r2SCAN with HSE06 band edges predicts that beryllium incorporated on the silicon sublattice in ZrSiO4 (zirconium orthosilicate) [I41/amd] (remark: a charge may not be stable; the host's gap may be too narrow; the carriers probably lie mostly on the host's atoms) has a transition level above valence band (+1/0) of 0.91 eV and a transition level below conduction band (+1/0) of 5.54 eV.

ωB97M-V/SMD//B3LYP-D4 gives hydrolytic cleavage of the tungsten–oxygen bond of the WO3 model compound WO2(OH)-OWO2OH by H2O in an aqueous medium (no further explicit waters, etchant at 1 mol/L, hydrolysis) (remark: this method missed its lab check; the change with temperature is unreliable; the metal has fewer neighbors than in many solids, so may react far more easily than its film; the metal may hold too few waters; ωB97M-V's barriers on metals are below measured ones; forms with a further bridge, which can be much lower, were left out) a Gibbs energy barrier at 80 °C (largest rise from the reactants or any minimum reached first) of 31.1 kJ/mol, a log10 of the Eyring rate per bond in s⁻¹ (80 °C, in pure water) of 8.3, a Gibbs energy barrier at 160 °C (largest rise from the reactants or any minimum reached first) of 39.8 kJ/mol and a log10 of the Eyring rate per bond in s⁻¹ (160 °C, in pure water) of 8.2.